Calculated properties

Task: estimate the Meep, on r²SCAN with the gap of HSE06 result for monoclinic Ag2 O3 Te1 in P21/c.
Answer: zone efficiency of a planar lens at 365 nm 84 %

Task: estimate the Meep, on r²SCAN with the gap of HSE06 result for orthorhombic yttrium gallium oxide Y3GaO6 in Cmc21.
Answer: zone efficiency of a planar lens at 365 nm 51 %

Q: What does Meep, on r²SCAN with the gap of HSE06 give for monoclinic perovskite BiScO3?
A: The zone efficiency of a planar lens at 365 nm is 86 %.

Q: What does Meep, on r²SCAN give for BiTaO4 in Pnna (gap: own, wavelength: 365, pitch: 164, height: 292)?
A: The zone efficiency of a planar lens at 365 nm is 85 %.

Q: What does an index that was given by hand give for orthorhombic La5 N9 Si3 in Cmce (gap: HSE06, wavelength: 365, pitch: 164, height: 292) (remark: with an index that was given by hand)?
A: The zone efficiency of a planar lens at 365 nm is 52 %, the n_film(365 nm) is 3.12 and the film k at 365 nm is 0.10.

Q: What does Meep, on r²SCAN with the gap of HSE06 give for trigonal Ge6 N4 O9 Sr3 in P3?
A: The zone efficiency of a planar lens at 365 nm is 42.9 %.

Q: What does Meep, on r²SCAN with the gap of HSE06 give for Sr2Hf3O8 in C2/m?
A: The zone efficiency of a planar lens at 365 nm is 46.9 %.

Q: What does Meep, on r²SCAN+rVV10 with the gap of HSE06 give for RbPbAsO4 in P21/m?
A: The zone efficiency of a planar lens at 365 nm is 54.1 %.

Q: What does Meep, on r²SCAN with the gap of HSE06 give for tetragonal As2 Ge1 Mg1 in I-42d?
A: The zone efficiency of a planar lens at 365 nm is 11.7 %.

Task: estimate the Meep, on r²SCAN with the gap of HSE06 result for monoclinic scandium zirconium oxide Sc2Zr2O7 in C2/m.
Answer: zone efficiency of a planar lens at 365 nm 53 %

Task: estimate the Meep, on r²SCAN with the gap of HSE06 result for high-temperature clinoenstatite (MgSiO3) in C2/c.
Answer: zone efficiency of a planar lens at 365 nm 23.7 %

Task: estimate the Meep, on r²SCAN with the gap of HSE06 result for triclinic O5 S1 Te1 in P-1.
Answer: zone efficiency of a planar lens at 365 nm 51.3 %

Task: estimate the Meep, on r²SCAN with the gap of HSE06 result for Ag2TiO3 in C2/c.
Answer: zone efficiency of a planar lens at 365 nm 37.9 %

Q: What does an index that was given by hand give for chalcopyrite CdSiAs2 (gap: HSE06, wavelength: 365, pitch: 164, height: 292) (remark: with an index that was given by hand)?
A: The zone efficiency of a planar lens at 365 nm is 18.6 %, the n_film(365 nm) is 1.80 and the film k at 365 nm is 3.62.

Task: estimate the Meep, on r²SCAN with the gap of HSE06 result for rhombohedral sodium thallium oxide NaTlO2 in R-3m.
Answer: zone efficiency of a planar lens at 365 nm 24.8 %

Task: estimate the Meep, on r²SCAN with the gap of HSE06 result for monoclinic Ge2 O7 Sc2 in P21/c.
Answer: zone efficiency of a planar lens at 365 nm 45.5 %